Simulation summary

1. MgO (Fm-3m), vacancy of Mg, charge +1, spin 3/2, about C2v symmetry, nucleus: Mg with 6 O at 2.06 to 2.13 Å, 2.12 Å from the atom with the most spin, mean of 2 alike: r2SCAN on HSE06 geometries (remark: HSE06, which gave the structure, may spread the hole too far) e²qQ/h for ²⁵Mg -1.65 MHz, spin density integrated over the atom's Voronoi cell -0.009 electrons
2. β-Si3N4 (P63/m), Mg on Si's site next to interstitial H, charge 0, spin 1/2, about Cs symmetry, nucleus: Mg with 4 N at 1.92 to 2.07 Å and 1 H at 2.12 Å, part of the defect, 1.94 Å from the atom with the most spin: DD-PBE0 on HSE06 geometries e²qQ/h for ²⁵Mg 16.3 MHz, spin density integrated over the atom's Voronoi cell -0.001 electrons